First-principles data

[detailed balance with unit sticking on RPBE//rev-vdW-DF2] H2O on the Al/Ru-terminated (110) surface of RuAl (remark: the same calculation in rev-vdW-DF2 missed its lab check on binding energies): common logarithm of the desorption rate coefficient k_des in s⁻¹ at 200 °C = 13.6, common logarithm of the desorption rate coefficient k_des in s⁻¹ at 300 °C = 13.7, common logarithm of the desorption rate coefficient k_des in s⁻¹ at 400 °C = 13.8
[TASK on r2SCAN geometries] Si3Ge (P-4m2) with Pb on 12.5% of the Ge sites (1.5×10²¹ cm⁻³), ordered alloy, periodic array of neutral dopants, at the undoped r2SCAN lattice, no spin-orbit coupling (remark: not checked against measurements): no. of free carriers per dopant (host conduction or valence band) = 0.00
[r2SCAN+rVV10] adsorbed GeH4 on Si(111):CH3 with every surface Si site bearing one CH3, coverage 0.87 × 10¹⁴ cm⁻², molecular state: adsorbate net charge from Bader analysis = 0.00 e, change in vacuum level on adsorption = 0.01 eV
[rev-vdW-DF2] monolayer PtS2 on a polar monolayer of CuBiP2S6, √3×√3 on 1×1 cells, rotated by 30°, the polar layer strained to fit, the polar layer's dipole towards PtS2, which lies on its side with the Cu (remark: not checked against measurements): interlayer spacing d (between the facing atomic planes) = 2.940 angstrom, vacuum-to-vacuum electrostatic potential step (top minus bottom) = 0.112 V
[optB86b-vdW] HfSSe/SnS2 van der Waals bilayer in AbC AbC stacking, upper HfSSe layer with S facing SnS2, Se facing vacuum and Hf in between, site letters run upward, cations lowercase and anions uppercase, layers constrained to equal in-plane lattice constants (remark: not checked against measurements): Ev vs. top-surface vacuum level = -5.875 eV, conduction band minimum relative to the top vacuum level = -5.394 eV
[hybrid DFT (HSE06)] F interstitial near the amorphous Al2O3/amorphous InGaZn4O7 interface, in amorphous InGaZn4O7, 7.0 Å from interface 1, coordinated by 1 In and 1 Zn in charge state +1 and by 1 In and 1 Zn in charge state -1 (remark: one site in one model): integrated spin density in charge state 0 = 1 μ_B, d_min of the F atom (bond to Zn, q = 0) = 2.049 angstrom, IAO charge of the F atom, charge state 0 = -0.67 e, maximum on-site spin moment from Hirshfeld partitioning, on O, charge state 0 = 0.66 μ_B
[hybrid DFT (HSE06)] nitrogen-containing SiO2 on the ±(0001) surfaces of 4H-SiC, Si atom (bonded to 2 O at 1.57 to 1.61 Å, 1 H at 1.67 Å and 1 N at 1.68 Å; bonded to the added H; 1.5 Å into the amorphous SiO2 from the interface at the Si face (0001) of 4H-SiC) at an O vacancy with added H (charge +1; 0.8 Å into the amorphous SiO2 from the interface at the Si face (0001) of 4H-SiC) in a stack (remark: one small model of the interface; a lower structure may be missing): silicon partial atomic charge (IAO scheme, ground state) = 1.62 e
[HSE06 ΔSCF on r2SCAN+rVV10 geometries] a-Si2N2O terminated by NH2 (1.7 nm⁻²), OH (3.4 nm⁻²) and NH (3.4 nm⁻²), surface Si atom (bonded to O and 2 N, and to O of the adsorbate; 1.9 Å below the adsorbate-free surface's top heavy atom) beside adsorbed atomic O, coverage 0.85 × 10¹⁴ cm⁻² (remark: its lab check passed, but had no case like this; one small patch, and a learned potential made the glass; the surface is metastable, as it has a lower form; a bond of the surface opens): BE(Si 2p3/2) relative to E_vac of the surface prior to adsorption (single-line experimental calibration) = 106.97 eV, Si 2p3/2 binding energy shift relative to the substrate peak = 0.27 eV
[DFT (r2SCAN)] melt-quenched amorphous InGaZnO4 (quench rate 3 K/ps), O atom (bonded to 1 In, 1 Ga and 2 Zn; to 2 In, 1 Ga and 1 Zn without the defect; 3.65 Å from the defect) at an O vacancy (charge +2; the missing O was bonded to 2 In and 1 Ga; nearest metals In at 2.0 Å, Ga at 2.1 Å, Ga at 2.5 Å, In at 2.7 Å and Ga at 3.3 Å) (remark: not checked against measurements; a learned potential made the glass; without the cell's charged background, about 0.2 eV higher per unit of positive charge; with the core hole its sign may differ): initial-state chemical shift of the O 1s binding energy from its mean in the defect-free film = 0.09 eV, O 1s binding energy shift in the initial-state approximation, relative to the same atom without the defect = -0.07 eV
[r2SCAN on HSE06 geometries] MgO, N–Na defect pair (N_O–Na_Mg), charge 0, spin 1, about C2v symmetry, nucleus: Na with 5 O at 2.15 to 2.22 Å and 1 N at 2.24 Å, part of the defect, 2.24 Å from the atom with the most spin: CQ(²³Na) = 1.86 MHz, spin-up minus spin-down electron count in the atom's Voronoi cell = 0.020 electrons
[r2SCAN+rVV10//rev-vdW-DF2] net deposition reaction 5 Ti(CH3CH(CH3)O)4(gas) + 3 Si2H6(gas) = Ti5Si3(solid) + 20 CH3C(CH3)O(gas) + 13 H2(gas) + 3 SiH4(gas) (remark: this method missed its lab check, putting depositions too far uphill): electronic energy change of the reaction, ΔE = 31.69 eV, reaction Gibbs energy at 200 °C with all gaseous species at partial pressures of 1 bar = 7.97 eV, reaction Gibbs energy at 300 °C with all gaseous species at partial pressures of 1 bar = 3.80 eV, reaction Gibbs energy at 400 °C with all gaseous species at partial pressures of 1 bar = -0.37 eV
[DFT (r2SCAN)] hafnium-doped wurtzite AlN (6.25% of the cation sites) with 2.08% compensating cation vacancies, uniform switching path through layered-hexagonal, (0001) film, ε_biax = -2%, one quasirandom Al44Hf3N48 cell (remark: the same calculation in r2SCAN+rVV10 missed its lab check; real films switch at far lower fields): intrinsic Ec from the steepest slope of the path (forward) = 39.5 MV/cm, ideal coercive field from the steepest point of the switching energy profile, backward = 39.5 MV/cm
[HSE06 ΔSCF on r2SCAN+rVV10 geometries] bare monoclinic-phase HfO2 (-111) substrate, surface Hf atom (bonded to 6 O, and to N of the adsorbate; 1.3 Å below the adsorbate-free surface's top heavy atom) beside intact adsorbed NMe3, coverage 0.76 × 10¹⁴ cm⁻² (remark: its lab check passed, but had no case like this; its calibration, in a metal, may not carry over; less sure for a transition metal in a compound): BE(Hf 4f7/2) relative to E_vac of the surface prior to adsorption (single-line experimental calibration) = 21.62 eV
[hybrid DFT (HSE06)] 4H-SiC, B–Ge defect pair (B_Si–Ge_Si), 4H polytype, charge 0, spin 1/2, on the hexagonal site of Si and the hexagonal site of Si, about C1 symmetry, nucleus: Si with 4 C at 1.86 to 1.89 Å, 1.86 Å from the atom with the most spin, the higher in isotropic coupling's size of 2 such (remark: the isotropic part lacks core polarization): ²⁹Si isotropic hyperfine coupling constant = 26.8 MHz, A_dip(²⁹Si) (A∥ = A_iso + 2A_dip) = 0.73 MHz
[transition-state theory with Eckart tunneling on ωB97M-V//ωB97X-D3(BJ)] the gas-phase reaction Hf(CH3O)(MeCp)2(CH3) + cyclo[OSiH2OSiH2] → Hf(OSiH2OSiH2(cyclo[C(CH3)CHCHCHCH]))(CH3O)(MeCp)(CH3), second reactant: a molecular model of a siloxane ring of two Si; surface modeled: silica (remark: not checked against measurements): log₁₀ reaction probability per collision (100 °C, high-pressure limit) = -15.3, log₁₀ reaction probability per collision (200 °C, high-pressure limit) = -13.3, log₁₀ reaction probability per collision (300 °C, high-pressure limit) = -12.0, log₁₀ reaction probability per collision (400 °C, high-pressure limit) = -11.1
[rev-vdW-DF2 on r2SCAN+rVV10 geometries] non-crystalline TeO2, reaction Te-O + NH3 → Te-NH2 + H-O of one molecule with one Te-O bond, single 1.95 Å bond picked for low TS energy, attacked Te 4-fold coordinated by O, leaving O 2-fold coordinated by Te, bond angle at that O 134° (remark: not checked against measurements; a learned potential made the glass): ΔE(free molecule + empty glass → pre-reaction complex) = 0.11 eV
[BEEF-vdW on rescaled rev-vdW-DF2 geometries] inward migration of O at the TaSi2(10-12) surface with Si termination, most weakly bound O adatom at a coverage of 9.8 atoms/nm² (10 per cell), the rest remaining adsorbed, from its most stable surface site to its most stable subsurface site within 2.15 Å of the surface (remark: not checked against measurements; metastable, as a structure with one of the layer's atoms under the surface lies lower; a whole plane shifted sideways, so it may depend on the slab's size): overall ΔE‡ (no ZPE correction) = 2.21 eV
[r2SCAN with semicore states] amorphous gallium-zinc oxide (5:1 Ga:Zn), Ga atom (bonded to 5 O at 1.83 to 2.25 Å), defect-free, melt-quenched sample 4 (remark: such values missed their lab check; a learned potential made the glass): ⁷¹Ga quadrupole coupling constant (C_Q) = 26.1 MHz
[r2SCAN+rVV10] SiO2(101) (α-cristobalite, 4.9 single silanols/nm²), band of the torsion of OH bonded to Si (mixed with the bend of OH bonded to Si; one mode per cell) at the reacting site after the step O-HfI3* + NH3 → O-HfI2(NH2)* + HI (earlier: HfI4 binds at O-H and loses I as HI), 1.6 nm² supercell (remark: the product may have lower forms): weight of the assigned motion in the band = 56 %
[DFT (PBEsol)] ZrN (Fm-3m), S randomly substituted for N, 2.9 defects per 100 lattice sites, i.e. 6% of the N sublattice: g(EF), electronic density of states per atom at the Fermi level = 0.33 states/(eV atom)
[r2SCAN+rVV10] GaS (P6_3/mmc), β-GaS structure, uniaxial tensile stress along [0001] (remark: not checked against measurements; the structure may change to another form before the highest stress): nominal tensile strain at the stress maximum = 6.7 %
[DFT (r2SCAN)] wurtzite ZnO (P63mc), Ga on Zn's site next to a vacancy of Zn, net spin 1 μB at charge 0 and 0 μB at charge -1 (remark: such values missed their lab check): emission linewidth at 0 K for electron capture by the 0 charge state = 0.31 eV
[DFT (r2SCAN)] amorphous W64B20N16 with one added K atom, initial guess: largest voids, structure relaxed, mean across sites (remark: a learned potential made the glass): q_Bader(K) at the lowest-barrier saddle point = 0.55 e, QTAIM atomic volume of K at the saddle point of the hop with the smallest migration barrier = 13.0 Å^3, magnetic moment on K at the transition state for the lowest-energy-barrier hop = 0 μ_B, first-neighbor distance of K at the saddle of the hop with the lowest activation energy = 2.35 angstrom
[DFT (r2SCAN)] amorphous In-Ga-Zn oxide (In:Ga:Zn = 5:1:3), In atom (bonded to 5 O; to 6 O without the defect; 2.17 Å from the defect) at an O vacancy (charge +2; the missing O was bonded to 1 In and 3 Zn; nearest metals Zn at 2.2 Å, In at 2.2 Å, Zn at 2.3 Å, Zn at 2.3 Å and In at 2.8 Å) (remark: not checked against measurements; a learned potential made the glass; without the cell's charged background, about 0.2 eV higher per unit of positive charge; with the core hole its sign may differ): initial-state chemical shift of the In 1s binding energy from its mean in the defect-free film = 0.35 eV, In 1s binding energy shift in the initial-state approximation, relative to the same atom without the defect = 0.44 eV
[HSE06 on r2SCAN geometries] amorphous MgSiO3 with one added Rh atom, net charge -1, Fermi energy at midgap, cell average over ground-state sites (remark: not checked against measurements; a learned potential made the glass): solution energy relative to an isolated Rh atom = -0.62 eV
[ωB97M-V/SMD//B3LYP-D4] Si–H bond of the SiGe model cluster Si(GeH3)3–H oxidized by aqueous CH3C(O)OOH in the presence of HF, 3 additional explicit water molecules, 1 M preassociated etchant, single-step oxidation (remark: this method missed its lab check): ΔG‡ at 25 °C (maximum rise in G from the reactants or any prior minimum) = 139.5 kJ/mol, log10(k_Eyring/s⁻¹) per bond at 25 °C with 1 mol/L pre-associated etchant = -11.7
[HSE06-D3//r2SCAN+rVV10] GeH4 adsorbed on GaN(0001), with OH on three in four of the top Ga atoms and H2O on the rest, coverage 0.95 per nm², intact (remark: not checked against measurements; the slab has an unscreened polarization field; the surface is metastable, as it has a lower form): adsorption energy E_ads (negative = exothermic) = -0.25 eV
[r2SCAN-D4//ωB97X-D3(BJ)] gas-phase reaction W(NH2)Cl5 + NH3 → W(NH2)2Cl4 + HCl (remark: the same calculation in ωB97M-V missed its lab check on transition metals' reaction enthalpies): enthalpy of reaction at 298 K = 1.1 kJ/mol
[HSE06 on r2SCAN+rVV10 geometries] calcium and niobium co-doped GaN, rocksalt phase, at 33.3% and 16.7% of the cation sites, respectively, relaxed lattice parameters and positions (zero stress), one Ga24Ca16Nb8N48 SQS, no configurational averaging (remark: the same calculation in r2SCAN+rVV10 missed its lab check): relative energy with respect to the wurtzite phase = 163.0 meV per formula unit
[DFT (r2SCAN)] Ti2AlC (P6_3/mmc), He interstitial defect, He at its preferred site, with 2 Ti and 3 Al in its coordination shell: minimum He-Ti distance = 1.99 angstrom, minimum He-Al distance = 2.34 angstrom, d(He–nearest ideal Al site) = 1.79 angstrom
[HISS] oxygen vacancy near the a-Hf0.5Zr0.5O2/a-SiO2 interface, 1.9 Å into the amorphous Hf0.5Zr0.5O2 from interface 1, total charge +1, reaction: H in the O vacancy → the vacancy + H on a nearby anion (remark: one path at one site in one model; not checked against measurements): barrier for the forward reaction = 3.05 eV
[CCSD(T)//ωB97X-D3(BJ)] gas-phase dissociation BMe2(CH2tBu) → BMe2 + CH2tBu (remark: not checked against measurements): bond dissociation energy D_0 = 4.26 eV